With r²SCAN+rVV10, we obtain for Tl2InGaTe4 (space group I-42m) a nearest-neighbour bond length d(Ga–Te) of 2.66 angstrom, a nearest-neighbour bond length d(In–Te) of 2.81 angstrom and a Tl–Tl nearest-neighbor distance of 3.52 angstrom. With r²SCAN+U+rVV10, we obtain for Ba2CoBr6 (space group P2_1/c) a nearest-neighbour bond length d(Co–Br) of 2.57 angstrom and a nearest-neighbour bond length d(Ba–Br) of 3.24 angstrom. Calculations on Sr4Ti3VO12 (space group I4/mmm) with r²SCAN+U yield a nearest-neighbour bond length d(V–O) of 1.92 angstrom, a nearest-neighbour bond length d(Ti–O) of 1.94 angstrom and a nearest-neighbour bond length d(Sr–O) of 2.75 angstrom. With r2SCAN, we obtain for Hf7As2P2 (space group Imm2) a nearest-neighbour bond length d(Hf–P) of 2.60 angstrom and a nearest-neighbour bond length d(Hf–As) of 2.70 angstrom. Calculations on Y2GaSbO7 (space group Imma) with r2SCAN yield a nearest-neighbour bond length d(Sb–O) of 1.96 angstrom, a nearest-neighbour bond length d(Ga–O) of 1.98 angstrom and a nearest-neighbour bond length d(Y–O) of 2.19 angstrom. With r2SCAN, we obtain for YFe2Co9 (space group P4/mbm) a Co–Co nearest-neighbor distance of 2.21 angstrom, a nearest-neighbour bond length d(Fe–Co) of 2.58 angstrom and a nearest-neighbour bond length d(Y–Co) of 2.95 angstrom. With r2SCAN, we obtain for Ca2RuIrO6 (space group C2/m) a nearest-neighbour bond length d(Ru–O) of 1.95 angstrom, a nearest-neighbour bond length d(Ir–O) of 1.97 angstrom and a nearest-neighbour bond length d(Ca–O) of 2.34 angstrom. Calculations on AuGeSi (space group Amm2) with r2SCAN yield a nearest-neighbour bond length d(Ge–Si) of 2.38 angstrom and a nearest-neighbour bond length d(Au–Si) of 2.42 angstrom. With r2SCAN, we obtain for Nb2Pt9Al (space group P4/mmm) a nearest-neighbour bond length d(Nb–Pt) of 2.75 angstrom, a nearest-neighbour bond length d(Pt–Al) of 2.79 angstrom and a Pt–Pt nearest-neighbor distance of 2.79 angstrom. Calculations on RbIn2TiBr6 (space group P-1) with r²SCAN+U+rVV10 yield a nearest-neighbour bond length d(Ti–Br) of 2.55 angstrom, a nearest-neighbour bond length d(In–Br) of 3.07 angstrom and a nearest-neighbour bond length d(Rb–Br) of 3.33 angstrom. With r2SCAN, we obtain for RbInMo2O8 (space group P-3m1) a nearest-neighbour bond length d(Mo–O) of 1.72 angstrom, a nearest-neighbour bond length d(In–O) of 2.13 angstrom and a nearest-neighbour bond length d(Rb–O) of 3.02 angstrom. With r2SCAN, we obtain for Cu2CrTe3 (space group C2/m) a nearest-neighbour bond length d(Cu–Te) of 2.55 angstrom and a nearest-neighbour bond length d(Cr–Te) of 2.72 angstrom. With r2SCAN, we obtain for HfZr2Ni2Pt2As4 (space group Pm) a nearest-neighbour bond length d(Ni–As) of 2.36 angstrom, a nearest-neighbour bond length d(Pt–As) of 2.46 angstrom, a nearest-neighbour bond length d(Zr–As) of 2.63 angstrom and a nearest-neighbour bond length d(Hf–Ni) of 2.75 angstrom. With r2SCAN, we obtain for PdAu14Ga (space group Amm2) an Au–Au nearest-neighbor distance of 2.85 angstrom, a nearest-neighbour bond length d(Au–Ga) of 2.85 angstrom and a nearest-neighbour bond length d(Pd–Au) of 2.86 angstrom. Calculations on MnCo5Ga4 (space group P4/mmm) with r2SCAN yield a nearest-neighbour bond length d(Co–Ga) of 2.45 angstrom and a nearest-neighbour bond length d(Mn–Co) of 2.49 angstrom. With r²SCAN+rVV10, we obtain for NSe2Cl3 (space group P2_1/c) a nearest-neighbour bond length d(N–Se) of 1.73 angstrom and a nearest-neighbour bond length d(Se–Cl) of 2.19 angstrom.